{"formula": "3C-SiC", "sg": "F-43m", "case": "Ca on C's site, charge +3, 1 unpaired electron, Ca relaxed off the site, no free-carrier scattering, 1e20 defects/cm³", "xc": "r2SCAN + T-matrix and Boltzmann transport", "remark": "this method missed its lab check on dopants that give free carriers; the defect's scattering is probably a little low; leaves out scattering by the defect's spin or reorientation; may not be converged in the phonon mesh", "lattice thermal conductivity at 200 K [W/(m K)]": 250, "lattice thermal conductivity at 400 K [W/(m K)]": 148, "lattice thermal conductivity at 600 K [W/(m K)]": 109}
{"formula": "ZB GaAs", "case": "potassium substituting for gallium, charge -2, K relaxed off the site, no free-carrier scattering, 1e20 defects/cm³", "xc": "HSE06 (partly with r2SCAN force constants) + T-matrix and Boltzmann transport", "remark": "the same calculation in r2SCAN missed its lab check on dopants that give free carriers; the defect's scattering is probably a little low; from a small supercell, whose images affect the defect strongly; rough, as an atom is too loosely held to be harmonic", "lattice thermal conductivity at 200 K [W/(m K)]": 22.2, "lattice thermal conductivity at 400 K [W/(m K)]": 14.0, "lattice thermal conductivity at 600 K [W/(m K)]": 10.4}
{"formula": "ZnInGaO4", "sg": "R3m", "case": "boron substituting for gallium, ordered model, neutral, 1e20 defects/cm³, averaged over directions", "xc": "PBEsol (partly with r2SCAN force constants) + T-matrix and Boltzmann transport", "remark": "the same calculation in r2SCAN missed its lab check; the real, disordered material conducts heat much less well", "lattice thermal conductivity at 200 K [W/(m K)]": 31.1, "lattice thermal conductivity at 400 K [W/(m K)]": 14.1, "lattice thermal conductivity at 600 K [W/(m K)]": 9.13}
{"formula": "wurtzite AlN", "case": "hydrogen substituting for nitrogen, neutral, H relaxed off the site, like an interstitial beside a vacancy, 1e20 defects/cm³, averaged over directions", "xc": "r2SCAN + T-matrix and Boltzmann transport", "remark": "this method missed its lab check", "lattice thermal conductivity at 200 K [W/(m K)]": 191, "lattice thermal conductivity at 400 K [W/(m K)]": 107, "lattice thermal conductivity at 600 K [W/(m K)]": 78.0}
{"formula": "diamond (C)", "case": "nitrogen on a lattice site, charge -1, no free-carrier scattering, 1e20 defects/cm³", "xc": "PBEsol (partly with r2SCAN force constants) + T-matrix and Boltzmann transport", "remark": "the same calculation in r2SCAN missed its lab check on dopants that give free carriers; from a small supercell, whose images affect the defect strongly", "lattice thermal conductivity at 200 K [W/(m K)]": 1900, "lattice thermal conductivity at 400 K [W/(m K)]": 717, "lattice thermal conductivity at 600 K [W/(m K)]": 547}
{"formula": "BN", "sg": "F-43m", "case": "interstitial fluorine atom, charge -1, no free-carrier scattering, 1e20 defects/cm³", "xc": "PBEsol (partly with r2SCAN force constants) + T-matrix and Boltzmann transport", "remark": "the same calculation in r2SCAN missed its lab check on dopants that give free carriers; the defect's scattering is probably a little low", "lattice thermal conductivity at 200 K [W/(m K)]": 675, "lattice thermal conductivity at 400 K [W/(m K)]": 288, "lattice thermal conductivity at 600 K [W/(m K)]": 232}
{"formula": "wurtzite GaN", "case": "magnesium substituting for gallium, charge -1, no free-carrier scattering, 1e20 defects/cm³, averaged over directions", "xc": "r2SCAN + T-matrix and Boltzmann transport", "remark": "this method missed its lab check on dopants that give free carriers; the defect's scattering is probably a little low", "lattice thermal conductivity at 200 K [W/(m K)]": 261, "lattice thermal conductivity at 400 K [W/(m K)]": 123, "lattice thermal conductivity at 600 K [W/(m K)]": 82.4}
{"formula": "MgO", "sg": "Fm-3m", "case": "As on Mg's site, charge +1, no free-carrier scattering, 1e20 defects/cm³", "xc": "r2SCAN + T-matrix and Boltzmann transport", "remark": "this method missed its lab check on dopants that give free carriers; the defect's scattering is probably a little low", "lattice thermal conductivity at 200 K [W/(m K)]": 63.6, "lattice thermal conductivity at 400 K [W/(m K)]": 32.7, "lattice thermal conductivity at 600 K [W/(m K)]": 21.4}
{"formula": "zinc-blende GeSi", "case": "beryllium substituting for germanium, ordered model, charge -2, no free-carrier scattering, 1e20 defects/cm³", "xc": "PBEsol (partly with r2SCAN force constants) + T-matrix and Boltzmann transport", "remark": "the same calculation in r2SCAN missed its lab check on dopants that give free carriers; from a small supercell, whose images affect the defect strongly; the real, disordered material conducts heat much less well", "lattice thermal conductivity at 200 K [W/(m K)]": 99.1, "lattice thermal conductivity at 400 K [W/(m K)]": 53.8, "lattice thermal conductivity at 600 K [W/(m K)]": 37.0}
{"formula": "corundum (Al2O3)", "case": "gadolinium substituting for aluminum, neutral, 1e20 defects/cm³, averaged over directions", "xc": "HSE06 (partly with r2SCAN force constants) + T-matrix and Boltzmann transport", "remark": "the same calculation in r2SCAN missed its lab check; may not be converged in the phonon mesh", "lattice thermal conductivity at 200 K [W/(m K)]": 35.9, "lattice thermal conductivity at 400 K [W/(m K)]": 18.7, "lattice thermal conductivity at 600 K [W/(m K)]": 13.2}
{"formula": "zinc-blende InP", "sg": "F-43m", "case": "Er on In's site, neutral, 1e20 defects/cm³", "xc": "HSE06 (partly with r2SCAN force constants) + T-matrix and Boltzmann transport", "remark": "the same calculation in r2SCAN missed its lab check", "lattice thermal conductivity at 200 K [W/(m K)]": 39.4, "lattice thermal conductivity at 400 K [W/(m K)]": 22.0, "lattice thermal conductivity at 600 K [W/(m K)]": 15.2}
{"formula": "B4 ZnO", "case": "niobium substituting for zinc, charge +3, no free-carrier scattering, 1e20 defects/cm³, averaged over directions", "xc": "r2SCAN + T-matrix and Boltzmann transport", "remark": "this method missed its lab check on dopants that give free carriers; the defect's scattering is probably a little low; the change in the bonds probably reaches beyond the atoms calculated", "lattice thermal conductivity at 200 K [W/(m K)]": 32.1, "lattice thermal conductivity at 400 K [W/(m K)]": 18.4, "lattice thermal conductivity at 600 K [W/(m K)]": 12.9}
{"formula": "bixbyite In2O3", "sg": "Ia-3", "case": "Rh on In's site, S6-symmetric In site, neutral, 1e20 defects/cm³", "xc": "PBEsol (partly with r2SCAN force constants) + T-matrix and Boltzmann transport", "remark": "the same calculation in r2SCAN missed its lab check", "lattice thermal conductivity at 200 K [W/(m K)]": 20.7, "lattice thermal conductivity at 400 K [W/(m K)]": 8.94, "lattice thermal conductivity at 600 K [W/(m K)]": 5.96}
{"formula": "zinc-blende BP", "case": "interstitial copper atom, charge +1, no free-carrier scattering, 1e20 defects/cm³", "xc": "r2SCAN + T-matrix and Boltzmann transport", "remark": "this method missed its lab check on dopants that give free carriers", "lattice thermal conductivity at 200 K [W/(m K)]": 279, "lattice thermal conductivity at 400 K [W/(m K)]": 145, "lattice thermal conductivity at 600 K [W/(m K)]": 102}
{"formula": "AlSb", "sg": "F-43m", "case": "tellurium substituting for antimony, charge +1, no free-carrier scattering, 1e20 defects/cm³", "xc": "HSE06 (partly with r2SCAN force constants) + T-matrix and Boltzmann transport", "remark": "the same calculation in r2SCAN missed its lab check on dopants that give free carriers; the defect's scattering is probably a little low", "lattice thermal conductivity at 200 K [W/(m K)]": 90.1, "lattice thermal conductivity at 400 K [W/(m K)]": 42.3, "lattice thermal conductivity at 600 K [W/(m K)]": 26.0}
{"formula": "monoclinic HfO2", "sg": "P21/c", "case": "vacancy on O's site, fourfold O site, neutral, 1e20 defects/cm³, averaged over directions", "xc": "r2SCAN + T-matrix and Boltzmann transport", "remark": "this method missed its lab check; the host's anharmonic force constants fit less well than usual; a lower structure may have been missed; this charge state may not be the stable one", "lattice thermal conductivity at 200 K [W/(m K)]": 19.5, "lattice thermal conductivity at 400 K [W/(m K)]": 9.11, "lattice thermal conductivity at 600 K [W/(m K)]": 6.15}
{"formula": "beta-Si3N4", "sg": "P6_3/m", "case": "interstitial boron atom, charge +1, no free-carrier scattering, 1e20 defects/cm³, averaged over directions", "xc": "HSE06 (partly with r2SCAN force constants) + T-matrix and Boltzmann transport", "remark": "the same calculation in r2SCAN missed its lab check on dopants that give free carriers; the defect's scattering is probably a little low; this method makes the pure crystal's conductivity far too high", "lattice thermal conductivity at 200 K [W/(m K)]": 162, "lattice thermal conductivity at 400 K [W/(m K)]": 83.4, "lattice thermal conductivity at 600 K [W/(m K)]": 57.6}
{"formula": "beta-Ga2O3", "case": "tungsten substituting for gallium, octahedral Ga site, charge +3, no free-carrier scattering, 1e20 defects/cm³, averaged over directions", "xc": "r2SCAN + T-matrix and Boltzmann transport", "remark": "this method missed its lab check on dopants that give free carriers; the defect's scattering is probably a little low; the change in the bonds probably reaches beyond the atoms calculated", "lattice thermal conductivity at 200 K [W/(m K)]": 14.9, "lattice thermal conductivity at 400 K [W/(m K)]": 8.72, "lattice thermal conductivity at 600 K [W/(m K)]": 6.34}
{"formula": "Si-I", "case": "tantalum on a lattice site, charge -1, 2 unpaired electrons, no free-carrier scattering, 1e20 defects/cm³", "xc": "HSE06 (partly with r2SCAN force constants) + T-matrix and Boltzmann transport", "remark": "the same calculation in r2SCAN missed its lab check on dopants that give free carriers; leaves out scattering by the defect's spin or reorientation; from a small supercell, whose images affect the defect strongly", "lattice thermal conductivity at 200 K [W/(m K)]": 71.7, "lattice thermal conductivity at 400 K [W/(m K)]": 45.8, "lattice thermal conductivity at 600 K [W/(m K)]": 34.6}
{"formula": "diamond-cubic Ge", "sg": "Fd-3m", "case": "Al on Ge's site, charge -1, no free-carrier scattering, 1e20 defects/cm³", "xc": "HSE06 (partly with r2SCAN force constants) + T-matrix and Boltzmann transport", "remark": "the same calculation in r2SCAN missed its lab check on dopants that give free carriers", "lattice thermal conductivity at 200 K [W/(m K)]": 83.2, "lattice thermal conductivity at 400 K [W/(m K)]": 42.2, "lattice thermal conductivity at 600 K [W/(m K)]": 28.1}